InGaZnO<sub>4</sub> (amorphous, quench rate = 270 K/ps), In atom (bonded to 6 O at 2.09 to 2.35 Å), undefected host, quenched structure no. 6 | DFT (r2SCAN) (remark: such values missed their lab check, which had only other elements; a learned potential made the glass) | quadrupole coupling constant C_Q of ¹¹⁵In: 214 MHz | electric field gradient asymmetry parameter: 0.42